Calculated properties

Formula & Symmetry & Case & Functional & Remark & Result \\
\hline
atomic Cl on adsorbate-free rutile TiO$_2$(110) & - & surface coverage 0.87 /nm² & r²SCAN+rVV10 & a self-trapped state could be lower; the gap nearly closes, so it's sensitive to the cell and method; a bond of the surface opens & Bader charge on the adsorbate (net, positive for electron loss) -0.50 e; ΔE$_{vac}$ on adsorption 0.53 eV; absolute Hirshfeld spin moment of the adsorbate 0.02 μB \\
SnH$_3$⁺ formation from gas-phase SnH$_3$Br (e⁻ + SnH$_3$Br → SnH$_3$⁺ + Br + 2e⁻) & - & - & r²SCAN-D4//ωB97X-D3(BJ) & not checked against measurements & thermodynamic threshold energy at 0 K 11.13 eV \\
InGaZnO$_4$ (amorphous, low density, 5.24 g/cm³) & - & Zn atom (bonded to 5 O; 2.51 Å from the defect) at interstitial H (charge -1; as a hydroxyl; nearest metals Zn at 2.5 Å, Ga at 2.5 Å, In at 2.6 Å, In at 2.7 Å and Zn at 3.0 Å) & HSE06 on r²SCAN geometries & such values missed their lab check; a learned potential made the glass; metals trap two of the electrons, and in HSE06 such forms are almost never as stable as charge +1; includes a lasting rearrangement of the glass & ⁶⁷Zn NQCC (C_Q) 21.6 MHz \\
gas-phase dissociative ionization e⁻ + Sb(SiMe3) → Sb⁺ + SiMe3 + 2 e⁻ & - & - & PBE0-D3(BJ)//ωB97X-D3(BJ) & not checked against measurements; an atom's spin-orbit lowering may be too small & thermodynamic threshold energy at 0 K 11.08 eV \\
otherwise H-passivated GaN(0001) slab in which one In replaces the nearest like top-layer atom not bonded to the reactive site & - & reaction CH3* + H* → CH4(g) (recombinative desorption) at two neighbouring top atoms (Ga-CH3 and Ga-H), three out of four top-layer atoms carry H, 1.05 nm² simulation cell & RPBE//r²SCAN+rVV10 & not checked against measurements & E$_{rxn}$ to fully separated products 1.41 eV; ΔE(ads. products), pre-desorption reaction energy 1.67 eV; energy needed to release the adsorbed product into the gas phase -0.26 eV \\
zinc-blende AlP & F-43m & B on Al's site, neutral, 1e20 defects/cm³ & r²SCAN + T-matrix and Boltzmann transport & this method missed its lab check & LTC at 300 K with the defect modelled solely by its mass difference ΔM 90.8 W/mK; lattice thermal conductivity κ$_L$ at 300 K including only the force-constant perturbation of the defect 74.9 W/mK \\
the gas-phase dissociation APTES⁺ → CH3CH2OSi(OCH2CH3)CH2CH2CH2NH2⁺ (rearranged) + OEt & - & parent molecule: (3-aminopropyl)triethoxysilane & ωB97M-V//ωB97X-D3(BJ) & not checked against measurements; a structure keeps a stray imaginary mode & dissociation energy D_0 0.90 eV \\
bare TiN(100) & - & inhibitor layer of butylamine (bound by BuNH2 → C4H10N* + ½ H2), 1.78 nm² cell & RPBE//r²SCAN+rVV10 & r2SCAN+rVV10 missed its lab check on layers' densities and losses; its electronic state is in doubt & reaction energy per added molecule from 4.5 to 5 per nm² 0.26 eV; reaction energy per added molecule from 5 to 5.6 per nm² 1.03 eV; reaction energy per added molecule from 5.6 to 6.2 per nm² 2.46 eV \\
h-BN & - & P interstitial & DFT-HSE06 & a lower state may be missing; the host's gap may be too narrow; this method missed its lab check & (+3/+2) defect level above the top of the valence band 0.42 eV; (+3/+2) defect level below the bottom of the conduction band 5.10 eV; (+2/+1) defect level above the top of the valence band 0.74 eV; (+2/+1) defect level below the bottom of the conduction band 4.78 eV; (+1/0) defect level above the top of the valence band 1.85 eV; (+1/0) defect level below the bottom of the conduction band 3.67 eV \\
amorphous WO3 with 4.1 OH per nm² (a model of tungsten's native oxide) & - & reaction O-H* + HfCp2Me2 → O-Hf(C5H5)Me2* + CpH (HfCp2Me2 = bis(cyclopentadienyl)dimethylhafnium), 1.46 nm² cell & r²SCAN+rVV10 & not checked against measurements; one patch of a glass that a learned potential made & net reaction energy with reactants and products at infinite separation -0.76 eV \\
β-Si$_3$N$_4$(0001) with 6.0 NH$_2$/nm² and 6.0 NH/nm² & - & band of the Si-N stretch of NH2 bonded to Si (mixed with the motion of the slab's own bonds; one mode per cell) at the reacting site before the step N-H* + SiH2I2 → N-SiH2I* + HI, 1.5 nm² supercell & DFT-PBEsol & - & ⟨d⟩ of the stretching bonds 1.732 angstrom \\
aqueous conversion of [RuOF5]⁻ (octahedral, singlet) to [RuOF5]⁻ (octahedral, triplet) & - & - & ωB97M-V/SMD//B3LYP-D4 with 12 explicit outer waters and a learned potential's vibrations & not checked against measurements; unsure by about 10 kJ/mol; a closed shell was kept, though an open one is lower & standard Gibbs free energy change at 25 °C 31.0 kJ/mol \\